Hf3Ti3CoSeS [P-6], +0.8% biaxial strain in the (0001) plane by PBEsol+DMFT => maximum long-time d-shell magnetic moment in the paramagnetic phase 0.143 Bohr magnetons, instantaneous d-shell moment (maximum over sites) 1.615 Bohr magnetons, effective mass enhancement 1.148
tetragonal Cd2GaLiS4 [I-4, #82], (001) in-plane biaxial strain of +4.5% by DFT (PBEsol) => harmonic mean of the directional hole effective masses 0.449 m_e, strain-induced change in total energy 14.46 meV per atom, direction-averaged in-plane stress σip (positive for tension) 2.273 GPa